Calculated properties

Formula & System & Theory & Remark & Result \\
\hline
Ru(0001) with 1 ML of H in fcc sites & Ta atom (in C16H40N4Ta, which has no bond to the surface; bonded to 4 N) of reacted Ta(NtBu)(NEt2)3 (turned into C16H40N4Ta (with H from the slab, with no bond to the surface)), coverage 0.63 per nm² & r2SCAN+rVV10 & other products may be lower & smallest bonded Ta–N distance 1.77 Å; max. Ta-N bond distance 2.22 Å; vertical offset Δz from the highest non-H atom of the pre-adsorption surface 4.9 Å \\
hydroxylated hexagonal La2O3(0001) (10.0 OH/nm²) & Ta atom (in C6H19N3OTa; bonded to 3 N and O, and to 2 O of the surface) of the adsorbed product of the step O-Ta(NMe2)4* + H2O → O-Ta(NMe2)3(OH)* + HNMe2 (earlier: Ta(NMe2)5 binds at O-H and loses NMe2 as HNMe2), coverage 0.83 per nm² & r2SCAN+rVV10 & one of several forms of this termination; the surface is metastable, as it has a lower form; the product may have lower forms & smallest bonded Ta–N distance 2.06 Å; max. Ta-N bond distance 2.09 Å; tantalum–oxygen bond length 2.09 Å; shortest adsorbate–surface Ta–O distance 1.90 Å; length of the longest bond from tantalum to surface oxygen 2.11 Å; vertical offset Δz from the highest non-H atom of the pre-adsorption surface 1.4 Å \\